| formula | case | functional | remark | segregation-induced change in GB specific resistance [fΩ m²] | areal resistance [fΩ m²] | mean electron reflectance [%] | Landauer conductance per unit area [×10¹⁵ S/m²] |
|---|---|---|---|---|---|---|---|
| scandium-containing [1-10] symmetric tilt boundary Σ11(332) in bcc molybdenum | sitting substitutionally on Mo positions, solute excess counted as 4.3 solute atoms per nm² | PBEsol + Landauer transport | the same calculation in r2SCAN missed its lab check on pure metals' clean boundaries; may not be converged | -0.008 | 0.878 | 52.2 | 0.5952 |
| tin at the symmetric [1-10] tilt boundary Σ3 (112) of fcc rhodium | sitting substitutionally on Rh positions, solute excess counted as 1.41 solute atoms per nm² | r2SCAN + Landauer transport | this method missed its lab check on pure metals' clean boundaries; may not be converged | 0.039 | 0.407 | 48.5 | 1.192 |
| W-decorated Σ5(001) twist GB in fcc-Ir | sitting substitutionally on Ir positions, solute excess counted as 2.71 solute atoms per nm² | LAK + Landauer transport | the same calculation in r2SCAN missed its lab check on pure metals' clean boundaries; may not be converged | 0.136 | 0.759 | 60.2 | 0.7928 |
| Cl at the Σ5 (310)[001] symmetric tilt grain boundary in bcc W | substituting for W, 1.26 solute atoms per nm² | r2SCAN + Landauer transport | this method missed its lab check on pure metals' clean boundaries; may not be converged | 0.24 | 1.37 | 54.5 | 0.3962 |
| Ru substituting for Si at the (113) twin boundary in C54 TiSi2 | solute density 1.4 per nm², axis labels chosen so that a < b < c | LAK + Landauer transport | the same calculation in r2SCAN missed its lab check on pure metals' clean boundaries; the solute changed the boundary's structure; may not be converged | 0.25 | 1.91 | 53.5 | 0.2808 |
| Ta-decorated Σ17 (410)[001] symmetric tilt GB in face-centred cubic Cu | sitting substitutionally on Cu positions, solute excess counted as 3.79 solute atoms per nm² | LAK + Landauer transport | the same calculation in r2SCAN missed its lab check on pure metals' clean boundaries; may not be converged | 0.439 | 0.572 | 39.3 | 0.6872 |
| manganese replacing ruthenium at a Σ5 (210)[001] symmetrical tilt boundary in CsCl-structured RuAl | areal solute density 0.84 atoms/nm² | r2SCAN + Landauer transport | this method missed its lab check on pure metals' clean boundaries; what a magnetic solute adds depends strongly on the functional; may not be converged | 0.18 | 1.99 | 72.7 | 0.3649 |
| Mo substituting for Cu at the Σ5 (310)[001] symmetric tilt grain boundary in θ-CuAl2 | areal solute density 1.1 atoms/nm² | r2SCAN + Landauer transport | this method missed its lab check on pure metals' clean boundaries; may include another fault beside the boundary; a lower, rearranged form isn't counted; may not be converged | 0.321 | 0.823 | 43.2 | 0.5255 |